DFT results

| Formula | Space group | System | Theory | Remark | Result | lab value |
|---|---|---|---|---|---|---|
| 4H-zinc sulfide | - | relaxed from P63mc | Stillinger-Weber (force field) | - | energy relative to the R3m (form 1) phase 0.00 meV per atom | - |
| trigonal CdZnSe₂ | P3m1 | - | Stillinger-Weber (force field) | - | bulk modulus B0 60 GPa | - |
| rhombohedral graphite (carbon) | R-3m | (0001)-plane biaxial strain: -2% | r²SCAN+rVV10 | without LO-TO splitting | highest optical phonon frequency at Γ 1712 cm⁻¹ | unstrained C (diamond, Fd-3m): highest zone-centre phonon = 1331 cm⁻¹ (Raman) |
| tetragonal KLaTi₂O₆ | P4/mmm | - | GGA-PBEsol | - | cell volume per atom 11.8 Å³/atom | - |